First-principles data

- In$_{0.5}$Ga$_{0.5}$As(110) with an overlayer of Al$_{2}$O$_{3}$, Ga dangling bond (backed by three As) (charge +1; 1.3 Å into the In0.5Ga0.5As from the interface; nearest its centre are Ga at 0.0 Å, As at 2.4 Å and As at 2.5 Å) in a stack: PBEsol on HSE06 geometries (remark: atoms' shifts narrowly missed their lab check; one small model of the interface; the alloy is an ordered stand-in) initial-state Ga 2p binding-energy shift caused by the defect (one atom 0.0 Å from the defect's centre) 1.10 eV, initial-state As 3d binding-energy shift caused by the defect (one atom 2.4 Å from the defect's centre) 0.43 eV, initial-state As 3d binding-energy shift caused by the defect (mean over 2 atoms 2.5 Å from the defect's centre) 0.50 eV, initial-state In 3d binding-energy shift caused by the defect (mean over 2 atoms 3.6 Å from the defect's centre) 0.29 eV, initial-state Ga 2p binding-energy shift caused by the defect (one atom 3.8 Å from the defect's centre) 0.28 eV, initial-state O 1s binding-energy shift caused by the defect (one atom 4.1 Å from the defect's centre) 0.20 eV